MgO, boron-nitrogen pair (B_Mg–N_O), q = -2, C_4v | PBEsol at r2SCAN's lattice | bond length B-N (at the defect) 1.351 Å